Simulation summary

DFT-LDA run on tetragonal ZrPtPd2 [P4/mmm] finished: E_f = -0.96 eV/atom